{"formula": "Zn(acac)2 adsorbed on α-cristobalite SiO2(101) with 4.9 single silanols per nm²", "case": "adsorbed as the whole molecule, 0.61 per square nanometre", "xc": "r2SCAN+rVV10", "shortest hydrogen bond (O-H···O, from the surface's H to the acceptor) [Å]": 1.65, "largest change in C-O bond length on adsorption [Å]": 0.022, "largest change in Zn-O bond length on adsorption [Å]": 0.017, "largest change in C-C bond length on adsorption [Å]": -0.011}